Simulation summary

When LaCu₄AsP₂ (space group P4/nmm, no. 129) is calculated with r2SCAN meta-GGA, the energy of formation is -0.52 eV per atom.